[HSE06] Ru4CuAl5 (P4/m), (110) surface, 9.3 Å film (remark: doubtful: it includes the strain energy of another functional's geometry): surface energy per unit area = 3.29 J/m^2
[HISS] monoclinic Gd2SCl4 (C2/c): calculated largest spacing between adjacent energy levels near the Fermi level = 4.987 eV, calculated E_LUMO − E_HOMO = 4.987 eV, maximum local spin moment = 7.005 Bohr magnetons
[HSE06+D3(BJ)] trigonal GeBiTe3 (P-31m), tellurium-site phosphorus (P_Te), site fraction 1/18: calculated largest spacing between adjacent energy levels near the Fermi level = 0.787 eV, calculated E_LUMO − E_HOMO = 0.000 eV
[AM05] Sr2PtPd3Ga4 (P-4m2), neutral Pd vacancy (4-fold site), 30-atom cell, from the pure elements (remark: doubtful: it includes the strain energy of another functional's geometry): formation enthalpy = 1.18 eV